DFT results

| Crystal | Symmetry | Case | Method | Remark | Result |
|---|---|---|---|---|---|
| Ga-Zn-O in the amorphous phase (Ga:Zn at. ratio 1:1) | - | Zn atom (bonded to 4 O; 2.97 Å from the defect) at interstitial H (charge -1; as a hydroxyl; nearest metals Ga at 2.3 Å, Zn at 2.5 Å, Zn at 2.8 Å, Zn at 2.9 Å and Zn at 3.0 Å) | r2SCAN meta-GGA | such values missed their lab check; a learned potential made the glass; metals trap two of the electrons, and in HSE06 such forms are almost never as stable as charge +1; includes a lasting rearrangement of the glass | ⁶⁷Zn NQCC (C_Q) 18.0 MHz; asymmetry ηQ of the quadrupole coupling tensor 0.68 |
| TS of the protolysis MoOCl4(g) + H2O2(g) → MoO(OOH)Cl3(g) + HCl(g) | - | on the singlet potential energy surface | ωB97X-D3(BJ) | - | magnitude of the imaginary wavenumber 824 cm-1; Hirshfeld group charge Q of the atoms originating from the first reactant 0.03 e |
| elementary step SiH2I2* → SiH2I* + I* on NiSi(111) (Ni/Si termination, Si precoverage 2.6 nm⁻²) | - | surface cell area 1.16 nm² | harmonic transition-state theory on r2SCAN+rVV10//rev-vdW-DF2 | the same calculation in rev-vdW-DF2 missed its lab check on clean surfaces' barriers | log10 of the rate constant of the forward reaction in s⁻¹ at 200 °C 7.2; log10 of the rate constant of the forward reaction in s⁻¹ at 300 °C 8.1; log10 of the rate constant of the forward reaction in s⁻¹ at 400 °C 8.7; log10 of the reverse reaction rate per site in s⁻¹ at unit coverages and 300 °C -1.0; reactive sticking coefficient at 300 °C (log10) -3.7 |
| polar orthorhombic (Pca21) Hf0.5Zr0.5O2 with Er on 6.25% of the cation sites and compensating vacancies on 1.56% of the O sites | - | (001) film at +2% biaxial strain, one quasi-random Hf15Zr15Er2O63 cell | DFT (PBEsol) | not checked against measurements | unit-cell dimension a 5.357 Å; lattice parameter b 5.150 Å; cell length c 5.021 Å |
| HfF4(100) surface | - | ligand transfer F* + B(CH3)3 → CH3* + BF(CH3)2, which hands CH3 to a top Hf atom (originally bonded to 6 F), 1.52 nm² surface cell | transition-state theory on HSE06-D3(BJ)//r2SCAN+rVV10 | r2SCAN+rVV10 missed its lab check on barriers; the products lie above the transition state | log10 of the pseudo-first-order rate constant in s⁻¹ per free site, from the gas at 1 Torr and 150 °C -3.4; log10 of the pseudo-first-order rate constant in s⁻¹ per free site, from the gas at 1 Torr and 250 °C -2.9; log10 of the pseudo-first-order rate constant in s⁻¹ per free site, from the gas at 1 Torr and 350 °C -2.5; log10 k (k in s⁻¹) at 150 °C, starting from the adsorbed state 4.8; log10 k (k in s⁻¹) at 250 °C, starting from the adsorbed state 5.9; log10 k (k in s⁻¹) at 350 °C, starting from the adsorbed state 6.7 |
| CH2F2/RuAl(110), clean surface | - | 1.00 intact molecules per nm² | r2SCAN+rVV10 | - | net atoms-in-molecules (Bader) charge on the adsorbate -0.04 e; adsorption-induced work function change -0.72 eV |
| Ag | Fm-3m | free-standing 0.57 nm diameter [100] nanowire, 6 atoms per repeat | PBEsol on rescaled r2SCAN geometries | - | N(EF) 0.252 states/(eV atom) |
| the gas-phase dissociation SiH3(OCH2CF3)⁺ (in loosely held pieces) → SiH2(OCH2CF3) + H⁺ | - | - | ωB97M-V//ωB97X-D3(BJ) | not checked against measurements | energy change on dissociation at 0 K 7.06 eV |
| near-interfacial V_O in an amorphous Al2O3/SiO2 bilayer, both layers amorphous | - | distance to interface 2 = 0.1 Å, in a-SiO2, nearest neighbors 1 × Al, 1 × Si | HSE06 hybrid DFT | one site in one model; a metastable level; a nearby site is lower; a lower state of another sort isn't counted; includes a wider rearrangement of the stack; not converged with the cell's size; this method missed its lab check; includes rebonding | optical (vertical) transition level ε_opt(+2→+1) with respect to the valence band maximum of amorphous Al2O3 5.22 eV; structural relaxation energy after vertical charging, q = +2 to q = +1 3.24 eV; optical (vertical) transition level ε_opt(+1→+2) with respect to the valence band maximum of amorphous Al2O3 -0.22 eV; structural relaxation energy after vertical charging, q = +1 to q = +2 2.20 eV; mass-weighted distortion ΔQ (+2/+1) 13.1 amu^½ Å |
| silicon–chlorine neutral-atom pair in isolation | - | head-on impact, CM-frame energies, lowest electronic state obtained | scalar-relativistic CCSD(T) | not checked against measurements | turning-point distance for a collision energy of 1 eV 1.549 Å; turning-point distance for a collision energy of 3 eV 1.493 Å; turning-point distance for a collision energy of 10 eV 1.365 Å; turning-point distance for a collision energy of 30 eV 1.180 Å; turning-point distance for a collision energy of 100 eV 0.905 Å; turning-point distance for a collision energy of 300 eV 0.636 Å |
| gallium oxide (Ga2O3) | C2/m | isostructural with β-Ga2O3, a > c > b, 104° between a and c, [100] tensile strain under uniaxial stress conditions | r2SCAN meta-GGA | not checked against measurements | nominal tensile strain at the stress maximum 10 % |
| cubic boron phosphide | - | point defect Cl_i | DD-RSH-CAM | a lower state may be missing; a charge may not be stable; this method missed its lab check | minimum stable charge q_min -1 e |
| gas-phase dissociative electron attachment e⁻ + SiHMeCl → SiHMe⁻ + Cl | - | - | B2GP-PLYP-D3(BJ)//ωB97X-D3(BJ) | not checked against measurements | thermodynamic threshold energy at 0 K 3.11 eV |
| gas-phase dissociation c-C4F8⁺ → c-C4F7⁺ + F | - | parent molecule: octafluorocyclobutane | ωB97M-V//ωB97X-D3(BJ) | not checked against measurements | energy change on dissociation at 0 K 3.68 eV |
| hydroxylated α-Al2O3 (0001) facet with bridge-bonded OH at a surface concentration of 15.3/nm² | - | Al atom (in C4H10Al; bonded to 2 C, and to 2 O of the surface) of the adsorbed product of the step O-H* + AlEt3 → O-AlEt2* + C2H6, θ = 0.73 nm⁻² | HSE06 ΔSCF on r2SCAN+rVV10 geometries | not checked against measurements; the product may have lower forms | Al 2p3/2 binding energy shift with respect to Al bound to 3 C in gas-phase triethylaluminum -1.90 eV |
| gas-phase reaction GaCl2(OiPr) → GaCl2(OH) + propene | - | - | transition-state theory on PBE0-D3(BJ) | not checked against measurements | log10 k∞ (s⁻¹) at 200 °C -12.4; log10 k∞ (s⁻¹) at 300 °C -7.8; log10 k∞ (s⁻¹) at 400 °C -4.6 |
| (2×1)-reconstructed Si(100) carrying one H on every dimer atom | - | etch step H2O2(g) → H2O (near the surface, with no covalent bond to it) + O (on its neighbour Si and the site's own Si), with the surface's Si-Si (the named bond) parted (the first reaction of H2O2 near the Si-Si back bond of (*Si)SiF3; once the site has reacted with 2 HF), 1.18 nm² surface cell | rev-vdW-DF2//r2SCAN+rVV10 | not checked against measurements | pre-reaction adsorption energy, negative for a bound state -0.30 eV; reaction energy from the separated reactants to the product -5.32 eV |
| diffusion of the Al self-interstitial along the coincidence interface of NiAl(110) with Si-terminated 3C-SiC(111) | - | 10:14 coincidence cell, rotation angle 10.9°, SiC strained by 1.4% and -0.6% | r2SCAN meta-GGA | this method missed its lab check; an idealized interface; the defect's lowest form includes an antisite, and might come apart | defect segregation energy with respect to bulk NiAl (negative = bound) -3.80 eV |
| amorphous TiO2 with 4.1 OH per nm² | - | reaction [C4H9S]* + Ru(tmm)(CO)3 → [C4H9S]Ru(tmm)(CO)2* + CO (Ru(tmm)(CO)3 = tricarbonyl(trimethylenemethane)ruthenium) at a full inhibitor layer of butanethiol (bound by BuSH + OH* → C4H9S* + H2O; 2.7 per nm²), less one molecule per cell,, 1.46 nm² cell, gas at 10 Pa | transition-state theory on optB88-vdW//r2SCAN+rVV10 | not checked against measurements; from a constrained structure, not a true saddle; one patch of a glass that a learned potential made; with estimated vibrations | activation energy of the reaction from the adsorbed state, from the local Arrhenius slope at 250 °C 0.90 eV; log10 of the rate constant from the adsorbed state in s⁻¹ at 250 °C 4.5; log10 of the backward rate constant (s⁻¹) at 250 °C 10.2; log10 of the reaction probability per impingement at T = 250 °C -6.7 |
| gallium phosphide (GaP) | - | point defect H_i, charge 0, spin 1/2, about C3v symmetry, nucleus: P with 4 Ga at 2.36 to 2.37 Å, 2.37 Å from the atom with the most spin, mean of 3 alike | DD-PBE0 on HSE06 geometries | this charge is never the stable one; the isotropic part lacks core polarization | isotropic ³¹P hyperfine coupling constant 72.2 MHz; b(³¹P) (A∥ = a + 2b) 11.7 MHz |
| adsorbed CH3CH2CHC on Ru(10-15) | - | - | rev-vdW-DF2 | - | net QTAIM charge on the adsorbate -0.65 e; work function shift on adsorption at 1 adsorbate per 1.35 nm² -0.29 eV; highest-frequency harmonic mode of the adsorbate 3012 cm-1 |
| dissociative electron ionisation of an isolated GaCl2 molecule into GaCl⁺, atomic chlorine and 2 outgoing electrons | - | - | r2SCAN-D4//ωB97X-D3(BJ) | not checked against measurements | thermodynamic threshold energy at 0 K 12.07 eV |
| SiON wet-etch step in which HF2⁻ cleaves the Si-O bond of the model cluster Si(OSiH3)2(NH2)-OSiH3 in water | - | with 3 extra explicit water molecules and 1 M etchant, via an associative route | LC-ωPBE-D3(BJ)/SMD//B3LYP-D4 | this method missed its lab check; in ωB97M-V/SMD it lies below a neighboring minimum, so is no barrier from that side | Gibbs energy of activation Δ‡G for TS1 measured from the isolated reactants (formation of the Si-F bond, 25 °C) 43.6 kJ mol⁻¹ |
| tetragonal (P42/nmc) Hf0.5Zr0.5O2 with Ce on 3.12% of the cation sites | - | stress-free, one quasi-random Zr16Hf15CeO64 cell | DFT-LDA | the same calculation in r2SCAN+rVV10 missed its lab check; functionals disagree widely | mean static k value at fixed strain 45.1; smallest eigenvalue of the static εr tensor at zero strain change 20.0; intermediate principal value of the clamped static dielectric tensor 56.2; ε_max^S (static, largest principal value) 59.2 |
| I2 stacking fault on (0001) in a random wurtzite Ga0.833Al0.167N alloy | - | segregation not included | r2SCAN meta-GGA | this method missed its lab check | stacking fault energy 63.4 mJ/m² |
| the gas-phase dissociative ionization e⁻ + WH2F4 → WHF4 + H⁺ + 2 e⁻ | - | - | ωB97M-V//ωB97X-D3(BJ) | not checked against measurements | thermodynamic threshold energy at 0 K 15.46 eV |
| baddeleyite-type hafnium oxide | - | point defect Li_Hf, charge -2, spin 1/2, about C1 symmetry, nucleus: O with 3 Hf at 2.03 to 2.16 Å, 2.8 Å from the atom with the most spin | PBEsol on HSE06 geometries | this charge is never the stable one | ¹⁷O A_iso -4.71 MHz; oxygen-17 anisotropic hyperfine constant b, defined by A∥ = a + 2b -10.1 MHz; ¹⁷O quadrupole coupling constant -1.10 MHz; net spin within the atom's Voronoi cell 0.062 electrons |
| monoclinic ZrO2 | P21/c | Al on Zr's site next to interstitial F, charge -2, on the O site with 3 Zr at 2.05 to 2.16 Å, atom: F with 3 Zr at 2.16 to 2.45 Å, 7 O at 2.39 to 2.77 Å and 1 Al at 2.74 Å, part of the defect | PBEsol ΔSCF on r2SCAN geometries | such values missed their lab check, which had only other elements | ΔEB(F 1s) relative to F_O (q = +1) -1.70 eV |
| hexafluorobutadiene adsorbed on bare Cu(111) | - | 1.14 intact molecules per nm² | rev-vdW-DF2 | - | shortest bond from adsorbate C to surface Cu 2.05 Å |
| unsupported 6-cation-layer (010) slab cleaved from ferroelectric o-Hf0.5Zr0.5O2 (Pca21) | - | clean 1×2 slab, polar axis along c, alternating Hf/Zr layers | r2SCAN+rVV10 | not checked against measurements; it may have no barrier to the lower form; only metastable | surface energy per unit area (mean of both faces) 2.20 J m-2; energy above the bulk monoclinic (P21/c) polymorph 647.0 meV per cation; relative energy (vs. this slab's lowest-energy structure found) 87 meV per cation; absolute value of the vacuum-level discontinuity across the film 0.00 eV |
| the reaction SiICH3* → SiCH3* + I* on Si-terminated C54-TiSi2(111) | - | - | RPBE//rev-vdW-DF2 | not checked against measurements | surface reaction energy ΔE, each adsorbate in its own cell -0.03 eV |
| gaseous SiMe(NMe2)2 | - | name: bis(dimethylamido)(methyl)silicon | binary-encounter-Bethe (BEB) theory on Hartree-Fock orbitals with an ωB97M-V threshold | not checked against measurements | 50 eV total electron ionisation (EI) cross-section 20.5 Å²; 70 eV total electron ionisation (EI) cross-section 21.6 Å²; 100 eV total electron ionisation (EI) cross-section 21.0 Å²; 200 eV total electron ionisation (EI) cross-section 16.6 Å²; 500 eV total electron ionisation (EI) cross-section 9.66 Å²; 1000 eV total electron ionisation (EI) cross-section 5.83 Å² |